Within r2SCAN+D4, ClF₆K in No. 148 (remark: without LO-TO splitting) is found to have a top zone-centre optical mode of 572 cm⁻¹.

Within r2SCAN+SOC, Mo₂RuAl₉ intermetallic in No. 149 is found to have a ΔEf of -0.28 eV/atom.

Within DFT (PBEsol), lanthanum ruthenium boride (LaRu₂B₂) in No. 139 is found to have an out-of-plane (c-axis) ρλ product of 30.15 10⁻¹⁶ Ω m².

Within r2SCAN meta-GGA, LaYPtRh in Amm2 is found to have a ΔEf of -1.07 eV/atom.